a vacant O site with 2 neighboring Hf exchanged for 2 Al near the boundary between an amorphous HfO2 film and the underlying amorphous In2O3 (1.0 Å into the amorphous HfO2 from interface 1) was studied in HISS (remark: one site in one model; a metastable level in HSE06; involves a charge at which the stack's own anions bond to each other; the same calculation in HSE06 missed its lab check), where its (+2/+1) charge transition level above the VBM of amorphous In2O3 equals 2.01 eV.